* ordered In0.5Ga0.25Al0.25Sb (space group P-4m2), Cd_In (site 2 of 3), substituted fraction x = 1/8: r2SCAN+D3(BJ) ΔE_sub 0.7 eV